With r²SCAN+rVV10//rev-vdW-DF2, we obtain for the reaction Ru(dmbd)(CO)2* → Ru(CO)2* + dmbd* on Ru/Si-terminated CsCl-type RuSi(110) (dmbd: 2,3-dimethylbutadiene) (remark: the same calculation in rev-vdW-DF2 missed its lab check; the saddle has no imaginary mode on a rigid slab) a forward activation barrier from the adsorbed reactant of 1.15 eV.
Calculations on the aqueous cleavage of the Si-N bond of Si(OSi(OH)3)(OH)2-NHSiH3 (a cluster model of nitride with silica on it) by HF2⁻ (3 additional explicit H₂O, etchant at 1 mol L⁻¹, alternative pathway (associative) rather than the lowest found) with PBE0-D3(BJ)/SMD//B3LYP-D4 (remark: this method missed its lab check; ωB97M-V's Si-N barriers are far below those from measured etch rates) yield a ΔG‡(25 °C, largest rise from reactants or any earlier minimum) of 43.7 kJ/mol.
With transition-state theory on optB88-vdW//r²SCAN+rVV10, we obtain for the reaction tBuCOOH → C5H9O* + O* + H* (in which further bonds part too; tBuCOOH = pivalic acid) on bare Mo(110) surface (A = 1.12 nm², P = 10 Pa) (remark: r2SCAN+rVV10 missed its lab check on sticking probabilities; other bonds change too) a log₁₀ of the net reaction rate per surface site (s⁻¹) at 150 °C, side reactions ignored of 4.4, a log₁₀ of the net reaction rate per surface site (s⁻¹) at 250 °C, side reactions ignored of 4.4, a log₁₀ of the net reaction rate per surface site (s⁻¹) at 350 °C, side reactions ignored of 4.3 and a log₁₀ of the net reaction rate per surface site (s⁻¹) at 450 °C, side reactions ignored of 4.3.
Calculations on an O vacancy near the interface of amorphous SiO2 on amorphous InGaZnO4 (model 2) (0.5 Å into the amorphous InGaZnO4 from interface 2) with TASK (remark: one site in one model; a metastable level in HSE06; the same calculation in HSE06 missed its lab check) yield a thermodynamic transition level ε(+1/0) relative to the valence band maximum of amorphous InGaZnO4 of 1.01 eV.
With r²SCAN+rVV10, we obtain for a surface Ru atom (bonded to 9 Ru, and to Ta of the adsorbate; level with the adsorbate-free surface's top heavy atom) beside the adsorbed product of the step TaCl5 → TaCl4* + Cl* on bare Ru(0001) (coverage 0.99 per nm²) (remark: the product may have lower forms) a smallest bonded Ru–Ru distance of 2.60 Å, a longest Ru-Ru bond distance of 2.82 Å and a surface–adsorbate Ru–Ta bond length of 2.38 Å.
Calculations on the gas-phase reaction YBr → Y + Br with a collision-limit estimate on ωB97M(2)//PBE0-D3(BJ) (remark: not checked against measurements) yield an upper-bound log10 k(p→∞) at 200 °C, with k in s⁻¹ of -34.2, an upper-bound log10 k(p→∞) at 300 °C, with k in s⁻¹ of -25.6 and an upper-bound log10 k(p→∞) at 400 °C, with k in s⁻¹ of -19.6.
Calculations on LuZnSn2 (P4/nmm, No. 129) (r²SCAN geometry) with HSE06 + Boltzmann transport with a constant relaxation time (remark: the same calculation in r2SCAN missed its lab check on Hall coefficients for a constant mean free path) yield an ordinary R_H (B ∥ a, B → 0, 295 K) of 0.402 ×10⁻¹⁰ m³/C, an ordinary Hall resistivity per unit field ρ_H/B at 295 K for weak B along c (negative for electron-like conduction) of 0.794 ×10⁻¹⁰ m³/C and an ordinary R_H at 295 K (low-field limit, directional average, negative if electron-like) of 0.533 ×10⁻¹⁰ m³/C.
With ωB97M-V//ωB97X-D3(BJ), we obtain for the gas-phase dissociation SiMe3(dmae)⁺ → SiMe3⁺ + dmae (dmae: 2-dimethylaminoethoxo) (remark: not checked against measurements) a dissociation energy (T = 0 K) of 3.78 eV.
With HSE06 on r²SCAN+rVV10 geometries, we obtain for tetragonal (P42/nmc) HfO2 (clamped to the polar phase's (001) plane at 0% biaxial strain, in its own lowest orientation) (remark: the same calculation in r2SCAN+rVV10 missed its lab check) a ΔE vs. polar Pca21 film of 81.2 meV per formula unit.
Calculations on [Cu(C2H8N2)(H2O)3]²⁺(aq) ⇌ [Cu(C2H8N2)(OH)(H2O)2]⁺(aq) + H⁺(aq) (ligand, in any protonation state: ethylenediamine) with ωB97M-V/SMD//B3LYP-D4 with 12 explicit outer waters (remark: this method missed its lab check; the method's mean absolute error on like measurements is 1.6 log units) yield an acid dissociation exponent at 25 °C of 6.7 and a standard molar Gibbs energy of reaction at 25 °C of 38.5 kJ/mol.
Calculations on interstitial Mg in 2H-MoS2 (P63/mmc) with r²SCAN+rVV10 with HSE06 band edges (remark: a further charge may be stable; a lower state may be missing) yield a maximum stable charge state of 2 e and a minimum stable charge state of 0.00 e.
Calculations on Si-N bond scission by aqueous H3PO4 in Si(NH2)3-N(SiH3)2 (a model cluster for Si3N4) (extra explicit waters: 3, etchant: 1 M, mechanism: associative) with ωB97M-V/SMD//B3LYP-D4 (remark: this method missed its lab check; the change with temperature is unreliable; probably overstates the barrier, as another protonated group would leave first; ωB97M-V's Si-N barriers are far below those from measured etch rates) yield a ΔG‡(80 °C, largest rise from reactants or any earlier minimum) of 74.6 kJ/mol, a common logarithm of the transition-state theory (TST) rate per bond per second in 1 molar etchant at 80 °C of 1.8, a ΔG‡(160 °C, largest rise from reactants or any earlier minimum) of 76.9 kJ/mol and a common logarithm of the transition-state theory (TST) rate per bond per second in 1 molar etchant at 160 °C of 3.7.
With r²SCAN+SOC, we obtain for LuRhGe (Pnma, No. 62) (r2SCAN-relaxed structure, b < a < c) a ballistic conductance per unit area across the (001) plane of 0.256 ×10¹⁵ S/m², a ballistic conductance per unit area across the (100) plane of 0.250 ×10¹⁵ S/m², a ballistic conductance per unit area across the (010) plane of 0.365 ×10¹⁵ S/m², a ballistic conductance per unit area across the (110) plane of 0.338 ×10¹⁵ S/m², a ballistic conductance per unit area across the (101) plane of 0.277 ×10¹⁵ S/m² and a ballistic conductance per unit area across the (011) plane of 0.360 ×10¹⁵ S/m².
Calculations on a Ga atom (neighbours O at 1.82, 1.83, 1.83 and 1.86 Å; nearest metal Zn at 3.08 Å) in reduced-density amorphous InGaZnO4 (ρ = 5.53 g cm⁻³) (pristine structure from quench run 3) with r²SCAN ΔSCF (remark: not checked against measurements; a learned potential made the glass) yield a ΔE_B(Ga 2p) with respect to the pristine-film Ga average of -0.29 eV.
With r²SCAN-D4//ωB97X-D3(BJ), we obtain for the removal of NH3 from gaseous TiCl4(NH3) to leave TiCl4 (remark: not checked against measurements) a BDE at 0 K of 0.65 eV.
Calculations on a Pca2_1 Hf0.5Zr0.5O2 (001) slab in vacuum (6 cation layers) (polar axis c, Hf and Zr in alternate planes, at +1.5% biaxial strain, with 1 × (OH⁻ added on the positive face and H⁺ added on the negative face) per 27 Å² cell) with HSE06 on r²SCAN+rVV10 geometries (remark: not checked against measurements; rough, as the bare film leaves this phase) yield an E_ads per charge pair put on the faces of the bare film by taking up H2O (negative if favourable) of -0.760 eV.
With LAK on r²SCAN geometries, we obtain for lead-doped SiGe (F-43m) with a dopant concentration of 7.3×10²⁰ atoms/cm³ (3.12% of the germanium replaced) (ordered alloy, periodically repeated neutral dopants, lattice constants fixed at the undoped r2SCAN values, no SOC) (remark: not checked against measurements) a zone-folding-corrected conduction-band group velocity relative to the undoped band's, at the Fermi level that one electron per dopant would give of 1, a Bloch character of the unfolded conduction band at the filling level for one electron per dopant atom of 96 %, a fraction of conduction-band weight on lead at the level one electron per dopant would fill to of 2.2 % and a projection of the pristine host conduction band onto the atom the dopant replaces, at the Fermi energy assuming one electron per dopant of 1.7 %.
Calculations on the reaction MoCl4* + SiH3* → MoCl3* + SiH3Cl* on Si-terminated hexagonal MoSi2(10-11) with rev-vdW-DF2 (remark: a much lower path may exist; further bonds break past the saddle) yield a Mo-Cl bond length in the transition state (breaking bond) of 2.45 Å, a forming Cl-Si bond distance at the TS of 2.41 Å, a transition-state imaginary-mode wavenumber with immobile slab atoms, sign dropped of 40 cm-1, a net adsorbate charge at the transition state from Bader analysis of -1.05 e and a ΔZPE‡ (forward) of -0.02 eV.
Calculations on the reaction WF5* → WF4* + F* (further dissociation; following WF6 → WF5* + F*; the grafted W is bonded to four W of the surface) on bare W(110) surface (slab model with a 1.13 nm² lateral cell) with rev-vdW-DF2//r²SCAN+rVV10 (remark: not checked against measurements) yield an E_act of 0.23 eV and a barrier for the reverse reaction of 0.77 eV.
With LDA, we obtain for Al-doped rutile TiO2 with 2 Al replacing Ti and 1 O vacancy per 8 formula units (most stable configuration found, (101)-oriented film, +2% in-plane biaxial strain, P1 symmetry, axes of the ideal rutile cell) (remark: not checked against measurements; undoped rutile TiO2 comes out much too soft; includes local shifts around the defects) an average a-axis polar displacement of titanium atoms of 0.046 Å, an average polar displacement of Ti along b of 0.045 Å, a mean Ti polar displacement ⟨u_c⟩ of 0.042 Å and an ionic polarization P_ion (nominal charges) of 14.2 μC/cm2.
With rev-vdW-DF2, we obtain for solid Mo(C6H6)(CO)3 (molecular crystal, space group P21/m, 2 formula units per primitive cell) (remark: this method missed its lab check on differences between like compounds; melting and decomposition are ignored; this method overstates metal-organics' vapor pressures, on average over tenfold; a very soft mode may overstate the entropy and pressure; this functional's sublimation energies depend on the pseudopotentials) a decadic logarithm of the saturation pressure p_sat in Pa at 25 °C of -2.4, a decadic logarithm of the saturation pressure p_sat in Pa at 75 °C of 0.2, a decadic logarithm of the saturation pressure p_sat in Pa at 125 °C of 2.1, a decadic logarithm of the saturation pressure p_sat in Pa at 175 °C of 3.5 and a temperature at which the vapour pressure of the solid reaches 1 Torr of 400 K.
Calculations on H loss from cyclo[CH2CH2CH2CHCH]* to the surface, giving cyclo[CH2CH2CHCHCH]* + H*, on Al/Sc-terminated Al3Sc(111) with RPBE//rev-vdW-DF2 (remark: the reactant is unbound in this method, so this means little) yield a forward activation barrier from the adsorbed reactant of 0.70 eV.
Calculations on Hf0.5Zr0.5O2 in the polar orthorhombic Pca2_1 phase ((011) thin film under -1% epitaxial strain, equal biaxial, one Hf16Zr16O64 SQS supercell, single-domain, Cartesian 1 along the longest lattice vector of the polar cell, 3 along +P with fluorite as the zero of polarization) with r²SCAN+rVV10 (remark: not checked against measurements) yield an elastic constant C11 of 428 GPa, an elastic constant C22 of 421 GPa, an elastic constant C33 of 400 GPa, an elastic constant C23 of 139 GPa, an elastic constant C13 of 130 GPa and an elastic constant C12 of 172 GPa.
With ωB97X-D3(BJ), we obtain for the product complex of the gas-phase silylation Hf(N(CH3)2)4 + SiH4 → Hf(N(CH3)2)3(SiH3) + HN(CH3)2 (singlet state) a separation of the hydrogen and nitrogen atoms between which the reaction forms a bond of 1.02 Å and a Mayer bond order for the hydrogen–nitrogen bond established in the course of the reaction of 0.94.
Calculations on the reaction O(surface) + 2 HBr(g) → 2 Br(surface) + H2O(g) on initially bare anatase TiO2(101), after replacing 1.7 O per nm² by 2 Br each (1.16 nm² cell) with r²SCAN+rVV10 (remark: not checked against measurements) yield an integral reaction energy at this coverage, averaged from zero coverage of -1.10 eV and an incremental reaction energy, averaged from 0.9 per nm² up to this coverage of -1.12 eV.
With r²SCAN on r²SCAN+rVV10 geometries, we obtain for a Cl atom (in Cl3In; bonded to In, and to Si of the surface) of reacted InCl3 (inserted into a surface Si-Si bond) on H-terminated Si(100)-(2×1) (one H per dimer atom) (0.85 nm⁻² coverage) (remark: other products may be lower) a Bader charge on Cl in the ground state of -0.73 e, a Bader charge on Cl in the core-hole state, including the charge of the hole of -0.04 e and a Bader electrons gained by the adsorbate upon core-hole creation (overestimates the charge transfer) of 0.28.
Calculations on the 84 O atoms in a-GaZnO (Ga:Zn = 1:2) (pristine structure from quench run 2) with r²SCAN with semicore states (remark: such values missed their lab check; a learned potential made the glass) yield an average absolute nuclear quadrupole coupling constant C_Q of ¹⁷O across all sites of 3.68 MHz, an average absolute nuclear quadrupole coupling constant (C_Q) of ¹⁷O for the 39 sites with 3-fold metal coordination of 4.84 MHz and an average absolute nuclear quadrupole coupling constant (C_Q) of ¹⁷O for the 44 sites with 4-fold metal coordination of 2.63 MHz.
Calculations on IrF5* + AlH3F* -> IrHF5* + AlH2F* on Al/Ir-terminated IrAl (110) with RPBE//rev-vdW-DF2 (remark: only an estimate, as no saddle converged) yield a reaction barrier referenced to the separately adsorbed reactants of 1.14 eV.
Calculations on BBB adsorbed on Si-terminated CoSi2(111) with rev-vdW-DF2 (remark: this method missed its lab check; a pose that displaces a surface atom is lower) yield a reaction energy of formation from gaseous BH3 and gaseous H2 of -1.13 eV.
With HSE06 on r²SCAN geometries, we obtain for the coherent twin boundary on (111) in Ge (Fd-3m) (under 3% tensile strain along the plane's normal, counting the work against that constant stress, repeated every 34 Å) (remark: not checked against measurements) a calculated bandgap of the fault-free crystal of 0.330 eV.
With harmonic transition-state theory on r²SCAN+rVV10//rev-vdW-DF2, we obtain for the reaction HfNF* → HfF* + N* on Hf/N-terminated HfN(100) (remark: the same calculation in rev-vdW-DF2 missed its lab check on barriers; the saddle has no imaginary mode on a rigid slab; the program warned about an electronic state) a log10 of the rate constant of the forward reaction in s⁻¹ at 200 °C of -22.5, a log10 of the rate constant of the forward reaction in s⁻¹ at 300 °C of -16.2 and a log10 of the rate constant of the forward reaction in s⁻¹ at 400 °C of -11.8.
With PBEsol on r²SCAN+rVV10 geometries, we obtain for rutile TiO2 with 1 Si for Ti in 8 formula units ((110) film at 0% biaxial strain, space group C2/m, the ideal rutile cell's axes a ≤ b) (remark: not checked against measurements; for one orientation of the dopants) an average titanium Born charge along a of 5.90 e, an average Born effective charge of Ti along the b axis of 5.90 e, a mean Born effective charge Z*_cc of Ti of 7.21 e, an average silicon Born charge along a of 4.70 e, an average Born effective charge of Si along the b axis of 4.70 e and a mean Born effective charge Z*_cc of Si of 5.33 e.